hexagonal BN [P6$_3$mc, hexagonal], hexagonal wurtzite, tensile loading parallel to [0001], cell otherwise free to deform
functional: r²SCAN
remark: not checked against measurements
ε$_{eng}$ at peak tensile stress: 8.8 %

cubic NbN [Fm$\bar{3}$m, cubic], tensile loading in the [221] direction, uniaxial stress state
functional: r²SCAN
remark: not checked against measurements; in r2SCAN the structure is unstable, or nearly so, even before it's strained; the functionals may not fail in the same way; earlier instabilities weren't tested
ε$_{eng}$ at peak tensile stress: 7.5 %

tetragonal Mo$_5$Si$_3$ [I4/mcm, tetragonal], W$_5$Si$_3$ prototype, [001] tensile loading, all other stresses zero
functional: RPBE
remark: not checked against measurements; in r2SCAN an instability sets in before the peak
ε$_{eng}$ at peak tensile stress: 37.5 %

ZnS [F-43m], in tension along [110], other stresses relaxed
functional: GGA-PBEsol
remark: not checked against measurements
ε$_{eng}$ at peak tensile stress: 25 %